First-principles data

With RPBE//r2SCAN+rVV10, we obtain for bis(cyclopentadienyl)dihydridomolybdenum adsorbed on bare W(110) surface (A = 1.13 nm² per cell) (remark: not checked against measurements; the adsorbed molecule has a nearly broken bond) an adsorption energy for molecular (undissociated) adsorption, negative if favorable of -2.67 eV.
With r2SCAN+rVV10, we obtain for (dimethylamino)trimethylsilane adsorbed on hydroxylated ZrO2(-111) in the monoclinic phase, with 4.5 bridging OH/nm² (A = 1.33 nm² per cell) (remark: not checked against measurements; includes a rearrangement of the surface) an adsorption energy for molecular (undissociated) adsorption, negative if favorable of -1.12 eV.